At the DFT (r2SCAN) level, the (101) facet of Al3 Hf2 [Fdd2, No. 43] (remark: on the HfAl side of (101), next to Hf) shows a barrier to splitting adsorbed CH4 in r2SCAN of 0.52 eV, a barrier to splitting gaseous CH4 in r2SCAN of 0.23 eV, an energy of CH4's fragments side by side in r2SCAN of -1.61 eV and a transition-state energy for splitting CH4 in r2SCAN of 0.23 eV.
At the DFT (r2SCAN) level, the (01-1) facet of Ni7 Ta3 [P-1, No. 2] (remark: on (01−1), C next to Ni, H to Ni and Ta) shows a barrier to splitting adsorbed CH4 in r2SCAN of 0.46 eV, a barrier to splitting gaseous CH4 in r2SCAN of 0.273 eV and a transition-state energy for splitting CH4 in r2SCAN of 0.27 eV.
According to DFT (r2SCAN), the (112) facet of Ga1 O4 Zn3 [I-42m, No. 121] (remark: on the Zn3Ga side of (112), C next to Zn, H to Ga) has a barrier to splitting adsorbed CH4 in r2SCAN of 1.23 eV, a barrier to splitting gaseous CH4 in r2SCAN of 1.153 eV, an energy of CH4's fragments side by side in r2SCAN of -0.53 eV and a transition-state energy for splitting CH4 in r2SCAN of 1.15 eV.
According to DFT (r2SCAN), the (010) facet of monoclinic gadolinium orthoniobate (remark: on (010), C next to Gd, H to O) has a barrier to splitting adsorbed CH4 in r2SCAN of 2.11 eV, a barrier to splitting gaseous CH4 in r2SCAN of 1.992 eV, an energy of CH4's fragments side by side in r2SCAN of 1.98 eV and a transition-state energy for splitting CH4 in r2SCAN of 1.99 eV.